Calculated properties

## HfF4(100), reaction Hf* + 4 F* + 4 SiI4(g) → Hf vacancy + HfI4(g) + 4 SiFI3(g) at a top Hf atom (originally bonded to 6 F), 1.52 nm² cell
rev-vdW-DF2//r2SCAN+rVV10 results
remark: r2SCAN+rVV10 missed its lab check on which materials etch
net reaction energy per atom removed: 2.12 eV

## fluorinated monoclinic HfO2(-111), with 18.3 F per nm², reaction Hf* + 4 F* + CH3COOH(g) → Hf vacancy + HfF3(CH3COO)(g) + HF(g) at a top Hf atom (originally bonded to already come out onto the surface, 6.3 Å from its site, and has 6 F), in a rebuilt form of the surface, 1.31 nm² cell
HSE06-D3(BJ)//r2SCAN+rVV10 results
remark: r2SCAN+rVV10 missed its lab check on which materials etch; the surface has many rebuilt forms, and lower ones may exist; the surface is metastable, as it has a lower form
net reaction energy per atom removed: 2.71 eV